Computed values

Crystal  Symmetry  Functional  Refraction index  Linear birefringence
KNaO  P4/nmm  r²SCAN, of the electrons alone, at long wavelengths  1.705  0.029